First-principles data

1. polar orthorhombic (Pca21) ZrO2 with Al on 12.5% of the cation sites and compensating vacancies on 3.12% of the O sites, with the dopants filling adjacent cation planes in turn, normal to the polar phase's c axis, stress-free, Zr28Al4O62 cell, single domain, axis 1 the long one and 3 along the polarization as counted from fluorite: DFT (PBEsol) (remark: not checked against measurements) thin-film piezoelectric coefficient d33,f along c, substrate-clamped -3.12 pm/V
2. polar orthorhombic Hf0.25Zr0.75O2 (space group 29) with cation-site Ga at 12.5% and compensating O vacancies on 3.12% of the O sublattice, zero stress, single Zr21Hf7Ga4O62 SQS, single domain, axis 1 ∥ long axis, axis 3 ∥ P (fluorite reference): r2SCAN+rVV10 (remark: not checked against measurements; the polar phase is strongly distorted) thin-film piezoelectric coefficient d33,f along c, substrate-clamped -3.77 pm/V